First-principles data

Compound & Symmetry & Theory & Result \\
\hline
C$_{26}$H$_{26}$Cd$_{2}$N$_{4}$O$_{10}$ & P$\bar{1}$, triclinic & r²SCAN+rVV10 & bulk modulus 17 GPa \\
InPtCoHf & F$\bar{4}$3m, cubic & DFT (r2SCAN) & states at Fermi level with spin-orbit coupling 0.25 per eV per atom \\
AlIrRhTi & F$\bar{4}$3m, cubic & DFT (r2SCAN) & plasma frequency 3.24 eV; rms Fermi velocity 3.43 ×10⁵ m/s; resistivity times mean free path 16.6 ×10⁻¹⁶ Ω m²; spin polarisation of current 53 % \\
Bi2ZnTiO6 & I4mm & DFT (r2SCAN) & electrons per atom (filled shells, Ti 3d) 2.0; band centre from the valence band top (filled shells, Ti 3d) -3.53 eV; electrons per atom (filled shells, O 2p) 5.0; band centre from the valence band top (filled shells, O 2p) -2.88 eV \\
RuLi$_{6}$H$_{8}$ & Fm$\bar{3}$m, cubic & DFT (r2SCAN) & energy above hull 13 meV/atom; cohesive energy 2.77 eV/atom; density 1.99 g/cm³ \\
PtY$_{4}$Te$_{3}$ & Cmmm, orthorhombic & r²SCAN+rVV10 & colour CIELAB (L*) 59; colour CIELAB (a*) 2; colour CIELAB (b*) -4; colour CIELAB (C*) 4 \\
HoPt2Si2 & P4/nmm & DFT (r2SCAN) & colour CIELAB (L*) 71; colour CIELAB (a*) 0.00; colour CIELAB (b*) 7; colour CIELAB (C*) 7 \\
Zn3GaAlSe6 & R3 & DFT (r2SCAN) & bulk over shear modulus 1.76; longitudinal sound speed 4.09 km/s; transverse sound speed 2.33 km/s; mean sound speed 2.59 km/s; Debye temperature 267 K; minimum lattice thermal conductivity 0.59 W/(m K) \\